Simulation summary

* CH2C(O)CHC(CH2)O adsorbate on a Ni/Si-terminated NiSi(010) slab (bulk axes b < a < c): optB88-vdW//rev-vdW-DF2 (remark: the same calculation in rev-vdW-DF2 missed its lab check) formation energy referenced to gas-phase CH4, H2O and H2 3.34 eV
* wurtzite AlN with Mg on 12.5% of the cation sites and Ti on 12.5% of the cation sites, stress-free, one quasi-random Al36Mg6Ti6N48 cell: r2SCAN+rVV10 average Born effective charge of N perpendicular to the c axis -2.61 e, average Born effective charge of N, ∥ c -2.80 e
* adsorbed SnH4 on bare Cu(111), coverage 1.14 per nm², reacted: split into SnH2 (on Cu) and 2 × H (on Cu), 2 Sn-H bonds opened: r2SCAN+rVV10 non-local van der Waals contribution to the adsorption energy -0.34 eV
* β-WP2, r2SCAN-optimized geometry with lattice parameters a < c < b: GGA-PBEsol ρ₀λ product along a (constant mean free path approximation) 36.0 ×10⁻¹⁶ Ω m², ρ₀λ product along b (constant mean free path approximation) 70.9 ×10⁻¹⁶ Ω m², (ρ₀λ)_c, constant mean free path 29.8 ×10⁻¹⁶ Ω m², ρ0λ from the directionally averaged conductivity in the constant-mean-free-path approximation 39.8 ×10⁻¹⁶ Ω m²
* an isolated pair of neutral Mn and Ag atoms, lowest electronic state found: scalar-relativistic r2SCAN highest occupied molecular orbital energy at a separation of 2 Å -4.02 eV, highest occupied molecular orbital energy at a separation of 2.2 Å -4.07 eV, highest occupied molecular orbital energy at a separation of 2.4 Å -4.10 eV
* free-standing (011) slab of polar orthorhombic (Pca21) Hf0.5Zr0.5O2 with 8 cation layers, polar c axis, layer-by-layer Hf/Zr ordering, coverage of 3 H2O on each face with 1 H⁺ relocated from the positive to the negative face, both per 37 Å²: r2SCAN+rVV10 (remark: not checked against measurements) γ_surf (mean of both faces, relative to the crystal and free H2O at 0 K) -0.07 J/m^2, excess energy over the bulk monoclinic (P21/c) polymorph and free H2O molecules at 0 K 17.5 meV per cation, energy of the parent bulk crystal relative to the bulk monoclinic (P21/c) phase 38.7 meV per cation
* the aqueous cleavage of the Si-N bond of Si(OH)3-NHSi(OH)3 (a cluster model of silicon nitride) by HF, 3 further explicit waters, etchant at 1 mol/L, associative path: ωB97M-V/SMD//B3LYP-D4 (remark: this method missed its lab check) electronic energy ΔE of the prereaction complex referenced to the free reactants -49.9 kJ/mol, electronic energy change from the separated reactants to the first transition state (forming the Si-F bond) -33.7 kJ/mol, electronic energy of the intermediate adduct with respect to the isolated reactants -94.7 kJ/mol, TS2 electronic energy (Si-N bond breaks, vs. free reactants) -75.2 kJ/mol, electronic energy of the product complex relative to the isolated reactants -107.1 kJ/mol
* Σ3 (110) twist grain boundary in bcc W: PBEsol + SOC + Landauer transport (remark: the same calculation in r2SCAN missed its lab check) specific resistance 1.63 fΩ m², average probability of electron reflection 55.0 %, areal Landauer conductance 0.3380 ×10¹⁵ S/m²
* WF5⁺ formation from gas-phase WHF5 (e⁻ + WHF5 → WF5⁺ + H + 2e⁻): B2GP-PLYP-D3(BJ)//ωB97X-D3(BJ) (remark: not checked against measurements) Eth (thermochemical, 0 K) 10.94 eV
* diamond-cubic Ge (space group Fd-3m), carbon–vacancy defect pair (C_Ge–V_Ge), total magnetic moment 2 μB for q = -2 and 1 μB for q = -3: DD-r2SCAN (remark: the spin is unsure; less sure for a partly filled level; depends on the cell's size) mass-weighted lattice relaxation ΔQ between the -2 and -3 charge states 1.64 amu^½ Å, maximum atomic displacement between charge states -2 and -3 0.07 Å
* Al3 N4 Y1 (space group Cm), yttrium-site copper (Cu_Y), chemically ordered alloy: DD-RSH-CAM (remark: this method missed its lab check on levels) ZPL (e⁻ capture at q = 0) 2.63 eV, reorganization energy for electron capture by the q = 0 defect 0.74 eV, ⟨ħω⟩ (e⁻ capture, initial q = 0) 69 meV, Huang–Rhys factor S (lower bound, electron capture, q = 0) 10.7, classical activation energy for non-radiative electron capture by a centre of charge 0 1.21 eV, luminescence peak if a centre of charge 0 captures an electron radiatively 1.89 eV
* phosphosilicate glass with one P to eight Si (modelled as Si32P4O74), reaction P-O + NH3 → P-NH2 + H-O of one molecule with one P-O bond, at one 1.58 Å bond picked for a low product, with the attacked P bonded to 4 O, and the leaving O to 1 P and 1 Si at an angle of 147° to the bond: r2SCAN+rVV10 (remark: the glass is a bond-switching model) zero-point vibrational energy correction to the reaction energy (isolated molecule and bare glass as reactants) 0.11 eV
* δ-Ni5Ga3, (011) surface on top, current in-plane and orthogonal to [100], single-crystal, purely diffuse surfaces, a the shorter of the a and b axes: r2SCAN + a Boltzmann size-effect model (remark: not checked against measurements; its bulk resistivity comes from a calculation that missed its lab check) electrical resistivity at T = 295 K for a square cross-section interconnect line with 5 nm width 51.4 μΩ·cm, electrical resistivity at T = 295 K for a square cross-section interconnect line with 10 nm width 33.6 μΩ·cm, electrical resistivity at T = 295 K for a square cross-section interconnect line with 20 nm width 24.4 μΩ·cm
* gas-phase reaction AlH2Et → AlH + C2H6: transition-state theory on r2SCAN-D4//PBE0-D3(BJ) (remark: not checked against measurements) log10 of the high-pressure-limit unimolecular rate constant k∞ in s⁻¹ at 200 °C -11.6, log10 of the high-pressure-limit unimolecular rate constant k∞ in s⁻¹ at 300 °C -7.3, log10 of the high-pressure-limit unimolecular rate constant k∞ in s⁻¹ at 400 °C -4.3
* an N dangling bond (backed by two Si) near the interface of nitrided SiO2 on Si(001), 2.0 Å into the amorphous SiO2 from interface 2: HISS (remark: one site in one model; shallow levels aren't counted) thermodynamically stable charge state with the Fermi level at the Si valence band maximum 0.00 e, thermodynamically stable charge state for EF at the Si CBM -1 e
* amorphous HfO2 with 6.7 OH/nm², reaction nPrCOOH → C4H7O2* + H* (by O-H scission; nPrCOOH = butanoic acid), surface cell area 1.19 nm², p = 10 Pa: transition-state theory on r2SCAN+rVV10 (remark: this method missed its lab check on sticking probabilities; no saddle was found; one patch of a glass that a learned potential made; other bonds change too; the product can fall back, so it assumes a further step that takes 1 s) log10 of the net rate per site in s⁻¹ at 150 °C, ignoring competing reactions 4.4, log10 of the net rate per site in s⁻¹ at 250 °C, ignoring competing reactions 1.8, log10 of the net rate per site in s⁻¹ at 350 °C, ignoring competing reactions -0.8, log10 of the net rate per site in s⁻¹ at 450 °C, ignoring competing reactions -2.7
* gaseous Fe(acnac)2, acnac: 4-methylamino-3-penten-2-onato: r2SCAN-D4//PBE0-D3(BJ) E(triplet) − E(quintet) 37.0 kJ/mol
* gaseous ZnEt2(thf), thf: tetrahydrofuran: PBE0-D3(BJ) d(Zn-C), centre to ligand 1.954 Å, d(Zn-O), centre to ligand 2.436 Å, IAO charge on the central Zn 1.19 e, Bader charge of the central Zn atom 0.85 e
* amorphous indium-zinc oxide (1:2 In:Zn), O atom (bonded to 1 In and 3 Zn; 2.85 Å from the defect) at an O vacancy holding two H (charge 0; as two H on metals; the missing O was bonded to 2 In and 2 Zn; nearest metals Zn at 1.9 Å, In at 2.1 Å, In at 2.2 Å, Zn at 3.0 Å and Zn at 3.3 Å): LAK on r2SCAN geometries (remark: such values missed their lab check; a learned potential made the glass) ¹⁷O C_Q 2.13 MHz
* β-Si3N4(0001) with 6.0 NH2/nm² and 6.0 NH/nm², band of the bend of NH bonded to two Si (the 2nd highest in wavenumber of 4 such; one mode per cell) at the reacting site after the step N-H* + Si(nPr)Cl3 → N-Si(nPr)Cl2* + HCl, cell area 1.5 nm²: GGA-PBEsol (remark: such values missed their lab check in r2SCAN+rVV10; the product may have lower forms) wave number (harmonic) 1190 cm^-1
* clean C54-TiSi2(001) surface, reaction C3H9Si* + H2O → C3H10OSi + H* at a full inhibitor layer of (dimethylamino)trimethylsilane (bound by SiMe3(NMe2) → SiC3H9* + C2H6N*; 1.3 per nm²), 1.57 nm² supercell: r2SCAN+rVV10 (remark: this method missed its lab check on layers' densities and losses; a higher saddle may lie on the way; the slab has a lower form) surface reaction barrier starting from the adsorbed state 0.55 eV, ΔETS (vs. separated reactants) -0.15 eV
* one Mo atom on free-standing monolayer 1H-MoS2 with a vacancy of one Mo and three of its S neighbours (cut from the upper face), where it lands from above: r2SCAN+rVV10 (remark: this method missed its lab check) height above the mid-plane of the sheet 0.24 Å
* tetragonal (P42/nmc) ZrO2:Ga with Ga at a cation-site fraction of 6.25% and compensating V_O at an O-site fraction of 1.56%, Zr30Ga2O63 SQS supercell, one configuration, matched to the polar phase's (001) plane at -3% biaxial strain, own lowest-energy orientation: r2SCAN+rVV10 (remark: this method missed its lab check) direction-averaged clamped-strain static permittivity 36.0, out-of-plane static permittivity at constant strain, with the four-fold axis perpendicular to the film 18.3, lowest principal static dielectric constant at constant strain 18.3, intermediate principal clamped static permittivity ε^S 39.8, largest principal static dielectric constant at fixed strain 49.9
* zinc-blende AlAs, aluminum-site niobium (Nb_Al): r2SCAN with HSE06 band edges (remark: less sure for a partly filled d or f shell; a charge may not be stable) (2+/+) defect level above the top of the valence band 0.29 eV, (2+/+) defect level below the bottom of the conduction band 1.79 eV